We ran HSE06 on an O vacancy near the interface of amorphous SiO2 on amorphous InGaZnO4 (1.6 Å into the amorphous SiO2 from interface 1, at a site bonded to 2 Si + 1 Zn) (remark: one site in one model; one charge is only metastable; this method missed its lab check) and found that its thermodynamic transition level ε(+2/0) relative to the valence band maximum of amorphous InGaZnO₄ is 3.17 eV, its (+2/0) charge transition level below the CBM of amorphous InGaZnO₄ is -0.55 eV, its thermodynamic transition level ε(+2/0) relative to the valence band maximum of amorphous SiO₂ is 3.65 eV and its (+2/0) charge transition level below the CBM of amorphous SiO₂ is 3.82 eV.
We ran HISS on an O vacancy with Mg in place of Hf beside it near the interface of amorphous HfO2 on amorphous InGaZnO4 (0.0 Å into the amorphous HfO2 from interface 1) (remark: one site in one model; one charge is only metastable; includes a wider rearrangement of the stack; the same calculation in HSE06 missed its lab check) and found that its thermodynamic transition level ε(0/-1) relative to the valence band maximum of amorphous InGaZnO₄ is 5.70 eV, its thermodynamic transition level ε(0/-2) relative to the valence band maximum of amorphous InGaZnO₄ is 4.70 eV and its thermodynamic transition level ε(-1/-2) relative to the valence band maximum of amorphous InGaZnO₄ is 3.71 eV.
We ran HSE06 on defect complex of an oxygen vacancy and an added nitrogen atom near the a-Al₂O₃/a-InGaZnO₄ heterointerface (1.5 Å into the amorphous InGaZnO4 from interface 1) (remark: one site in one model; a metastable level; the glass itself may hold the carrier; this method missed its lab check) and found that its thermodynamic transition level ε(+1/0) relative to the valence band maximum of amorphous InGaZnO₄ is 2.37 eV.